[r²SCAN+rVV10] Ge(111) capped by a monolayer of H, one on each topmost Ge, etch step Cl(g) → Cl (on its neighbour Ge), with the surface's Ge-Ge parted (the first reaction of Cl• near the Ge-Ge back bond of (*Ge)GeCl3; once the site has reacted with 2 HCl), surface unit cell of 1.25 nm² (remark: its electronic state is in doubt): r(Ge–Cl) for the newly formed bond, product = 2.23 Å